Formula & Space group & Case & Method & Remark & Result & measured \\
\hline
Ba3Zr2O7 & I4/mmm & - & GGA-PBEsol & - & formation energy -3.27 eV per atom & - \\
S4 Sn1 V1 & Cmmm & - & GGA-PBEsol & - & net magnetic moment 0.17 μB per atom & - \\
Al3 Ni5 & Cmmm & using the Ni₅Ga₃ cell parameters & GGA-PBE & - & density of states within about 0.2 eV of the Fermi level 0.457 states/eV per atom & - \\
Co2 Mn3 O5 & R3̄m & - & PBE+U & - & net magnetic moment 1.97 μB per atom & - \\
PbSbS2Br & C2/m & -1% uniaxial strain along [100] & GGA-PBEsol & doubtful & hole mass (harmonic mean over directions) 0.658 m_e & - \\
BaPbTi2O6 & P4/mmm & - & GGA-PBEsol & - & volume 12.3 Å³ per atom & - \\
Hf2 O6 Zr1 & P3̄m1 & - & HSE06@PBE & - & computed smallest direct gap 5.570 eV & - \\
ThCr2Si2-type LaCo₂P₂ & - & - & RPBE & - & computed band gap 0.00 eV & band gap = 0 eV (a metal, no gap) \\
Cd2 O4 Sn1 Zn1 & Amm2 & at 6 GPa & PBE+D3(BJ) & - & volume 13.1 Å³ per atom & - \\
Ba4 Bi3 Na1 O1 & I4/mcm & - & GGA-PBEsol & - & mean electron effective mass 0.43 electron masses & - \\
Hf2 N3 V1 & P3̄m1 & using the Hf₂ZrN₃ cell parameters & TPSS & - & density of states within about 0.2 eV of the Fermi level 0.537 states/eV per atom & - \\
Ga3 In1 P4 & P3m1 & - & r²SCAN & - & shear modulus (Hill average) 48.77 GPa; Young's modulus (Hill average) 121.7 GPa; elastic constant C11 149.3 GPa; elastic constant C12 50.36 GPa; elastic constant C13 35.55 GPa & - \\
Pd2SeTe & P-6m2 & +1% biaxial strain in the (0001) plane & GGA-PBE & without LO-TO splitting & highest zone-center phonon frequency 180 cm⁻¹ & - \\
Cl2 P2 Ta1 W1 & P6̄m2 & - & PBE+D3(BJ) & - & computed band gap 0.00 eV & - \\
Br6 P1 Tl3 & Fm3̄m & at 1 GPa & PBE0@PBE & - & computed smallest direct gap 1.444 eV & - \\
N2 Nb1 Ta1 & Imm2 & biaxial ε_∥ = -3%, (100) plane & LAK & - & density of states within about 0.2 eV of the Fermi level 0.045 states/eV per atom & - \\
Ge1 Sb2 Se2 Te2 & Imm2 & - & PET-OMAD-S (machine-learned potential) & without LO-TO splitting & highest zone-center phonon frequency 193 cm⁻¹ & - \\
Pb3SnTe4 & P4/mmm & - & PET-OMAD-S (machine-learned potential) & - & volume 32.9 Å³ per atom & - \\
C4 Hf1 Mo1 Ti2 & C2/m & [010] axis strained uniaxially by -2.4% & PET-OMAD-S (machine-learned potential) & - & volume 10.4 Å³ per atom & - \\
CdZnTe2 & P3m1 & +3% biaxial strain in the (0001) plane & bond-order (force field) & - & volume 31.9 Å³ per atom & - \\
Al1 B3 N4 & Pmm2 & - & PBE+D3(BJ) & - & volume 10.3 Å³ per atom & - \\
Cs1 La1 O4 V1 & P4/nmm & - & PBE+U & - & lattice constant a 4.018 Å; lattice constant c 14.26 Å & - \\
Al2 O6 Sc1 Y1 & P4/mmm & - & r²SCAN & - & computed smallest direct gap 2.941 eV & - \\
Co3 Fe5 & Cmmm & biaxial ε_∥ = +1.5%, (001) plane & SevenNet-0 (machine-learned potential) & doubtful: it relaxed to a cell whose proportions differ from the given one's by over 8% & volume 11.5 Å³ per atom & - \\